When Zr2Ti3Rh (R-3m) is calculated with r2SCAN, the bulk resistivity times mean free path along the axis where the product is largest is 15.1 ×10⁻¹⁶ Ω m².
We ran r2SCAN on ScBi₂AgS₅ (Cmc2₁) and found that its average atomic basin volume of silver from Bader analysis is 20.4 Å^3, its average atomic basin volume of bismuth from Bader analysis is 24.0 Å^3, its average atomic basin volume of scandium from Bader analysis is 10.4 Å^3 and its average atomic basin volume of sulfur from Bader analysis is 27.1 Å^3.
We ran r2SCAN on PtIr₄Sc₅ (P4/mmm) and found that its lightness in the CIE L*a*b* color space is 78, its redness (a*) is 3, its b* is 25 and its chroma in the CIE L*a*b* colour space is 25.
When BiLi₆Sb (R3̄m) is calculated with r2SCAN, the electron effective mass in the ab plane is 0.35 m0 and the me*[001] is 0.34 m0.
When BiGa₅In₅ (P6̄m2) is calculated with r2SCAN, the electronic density of states N(EF) with SO coupling is 0.30 per eV per atom.
When C₂₄H₃₀Dy₂O₁₈P₆ (P1̄) is calculated with r²SCAN+rVV10, the number of electrons in occupied 3p states per P atom is 1.3, the centroid of the occupied P 3p PDOS (E_VBM = 0) is -6.02 eV, the number of electrons in occupied 2p states per O atom is 5.0 and the centroid of the occupied O 2p PDOS (E_VBM = 0) is -3.81 eV.
When CuLaCaSi₃ (Fmmm) is calculated with r2SCAN, the volume-specific absorption cross-section σ_abs/V of a small sphere in H₂O (400–700 nm) is 12 μm²/μm³ and the volume-specific absorption cross-section σ_abs/V of a small sphere in H₂O (700–1350 nm) is 6.6 μm²/μm³.
We ran r2SCAN on Co2P (Fm-3m) (remark: metallic, and in good metals electrons carry most of the heat) and found that its Pugh ratio (K/G) is 1.95, its speed of sound (longitudinal) is 7.44 km s⁻¹, its transverse sound velocity is 4.10 km s⁻¹, its mean sound velocity vm is 4.57 km s⁻¹, its characteristic Debye temperature Θ is 610 K and its minimum lattice thermal conductivity κ_min is 1.7 W m-1 K-1.
When Sc4Ni2PdAg (R-3m) is calculated with r2SCAN, the Sc–Ni nearest-neighbor distance is 2.76 Å, the Sc–Pd nearest-neighbor distance is 2.77 Å and the Sc–Ag nearest-neighbor distance is 2.84 Å.
We ran r2SCAN on Al₁₅Pt₆Sc₂ (Cmcm) and found that its bulk resistivity times mean free path along the axis where the product is largest is 39.2 ×10⁻¹⁶ Ω m².
We ran r²SCAN+rVV10 on Eu3InP3 (Pnma) and found that its magnetization is 1.38 T and its spin polarization at EF is 90 %.
We ran r2SCAN on MgTiIn (Pmmn) and found that its plasma frequency ωp is 2.82 eV, its rms Fermi velocity ⟨v_F²⟩^(1/2) is 3.87 ×10⁵ m/s, its electrical resistivity times electron MFP is 27.2 ×10⁻¹⁶ Ω m², its minimum plasma frequency is 1.89 eV, its plasma frequency along the direction where it is highest is 3.25 eV and its ρ × λ (best axis) is 21.5 ×10⁻¹⁶ Ω m².